DFT results

| Crystal | Symmetry | Theory | Result |
|---|---|---|---|
| magnesium plutonium nitride (Mg3PuN4) | P2/c, no. 13 | r2SCAN shifted to the HSE06 gap | RI at 589 nm (along a) 2.60; RI at 589 nm (along b) 3.29; refractive index along c* at a wavelength of 589 nm 3.56 |
| BaYCuSeS2 | Cmcm, no. 63 | HSE06 | computed smallest valence-to-conduction band separation at the same k-point 2.18 eV; computed band-gap energy (incl. SOC) 1.97 eV |
| barium zinc sulfide (Ba2ZnS3) | Pnma, no. 62 | r2SCAN+rVV10 shifted to the HSE06 gap | direct-transition absorption onset at α = 1 × 10⁴ cm⁻¹ 3.33 eV; computed offset of the absorption onset above the band gap 0.42 eV; direct-transition absorption onset at α = 10 × 10⁴ cm⁻¹ 4.35 eV; α at 589 nm (direct transitions only) 0.00 per μm; ideal solar conversion efficiency of a 0.5 micron thick PV cell without phonon-assisted absorption 1.9 % |
| CaSc2Mg3 intermetallic | P4/mmm, no. 123 | r2SCAN | modulus of elasticity in shear 25.2 GPa; E-modulus 62.7 GPa; Poisson's ratio ν 0.24; calculated density 2.18 g/cm3; B 40.7 GPa; universal anisotropy factor A_U 2.8 |
| Y2Pt3InGa4 intermetallic | P-4m2, no. 115 | r2SCAN | Pt–Ga nearest-neighbor distance 2.41 Å; In–Ga nearest-neighbor distance 2.65 Å; Y–Pt nearest-neighbor distance 3.19 Å |
| Mo2Rh5Pt2 | C2/m | r2SCAN | reflectivity at 450 nm 70 %; reflectivity at 550 nm 72 %; reflectivity at 633 nm 72 %; reflectivity at 650 nm 72 % |
| strontium rhodium iridium antimonide (Sr2Rh3IrSb4) | P-4m2, no. 115 | r2SCAN | Ir-site μ_spin magnitude (incl. SOC) 0.18 Bohr magnetons |
| BaRu(BO3)2 | R-3, no. 148 | r2SCAN | T_N 41 K; magnetic ordering temperature in the mean-field approximation 62 K; Curie–Weiss temperature 55 K; spin-wave bandwidth 24 meV; maximum magnon velocity 2.2 km s⁻¹; smallest spin wave velocity 0.84 km s⁻¹ |
| niobium sulfide (Nb5S4) | I4/m, no. 87 | r2SCAN | imaginary part of the dielectric constant due to interband transitions at 3 eV 15; imaginary part of the dielectric constant due to interband transitions at 5 eV 7.1 |
| Li4Al3Ge3O12Br | P-43n | r2SCAN | ratio of bulk to shear moduli (K/G) 1.85; longitudinal sound velocity v_L 5.58 km s⁻¹; v_t 3.13 km s⁻¹; average acoustic velocity 3.48 km s⁻¹; T_Debye 430 K; amorphous limit of the lattice thermal conductivity 1.1 W m-1 K-1 |
| BaMg4AgZn2 intermetallic | R-3m, no. 166 | r2SCAN | V_zz(Ba) -4.13 ×10²¹ V/m²; η of the EFG at Ba 0.00; Ba quadrupolar coupling constant C_Q (absolute value) 23.6 MHz; highest zero-field quadrupole resonance frequency of the Ba nuclei 11.8 MHz; V_zz(Ag) 2.54 ×10²¹ V/m²; η of the EFG at Ag 0.00 |
| TiTa3Nb3 intermetallic | P21/m, no. 11 | r2SCAN | CIE L* 74; a* coordinate in CIELAB color space 4; CIE b* -2; CIELAB chroma 5 |